DFT results

At the HSE06 level, the hcp aluminum(10-11) surface (P63/mmc) (19.6 Å thick layer) shows a N(E) within ~0.2 eV of EF of 0.366 states/eV per atom.